DFT results

Within transition-state theory on r²SCAN+rVV10, a single Co adatom on Ru(0001) with Ni in a quarter of its top layer (remark: not checked against measurements; the added element's arrangement is assumed) is found to have a Γ_hop per path in the easiest direction at 25 °C of 4.2e+08 s⁻¹, a Γ_hop per path in the easiest direction at 100 °C of 2.5e+09 s⁻¹, a Γ_hop per path in the easiest direction at 250 °C of 1.9e+10 s⁻¹ and a Γ_hop per path in the easiest direction at 400 °C of 5.8e+10 s⁻¹.
a single Mo adatom on Cu(100) with Al in a quarter of its top layer was studied in transition-state theory on RPBE with r²SCAN+rVV10's prefactor (remark: not checked against measurements; the added element's arrangement is assumed), where its Γ_hop per path in the easiest direction at 25 °C equals 24000 s⁻¹, its Γ_hop per path in the easiest direction at 100 °C equals 1e+06 s⁻¹, its Γ_hop per path in the easiest direction at 250 °C equals 7.1e+07 s⁻¹ and its Γ_hop per path in the easiest direction at 400 °C equals 7.5e+08 s⁻¹.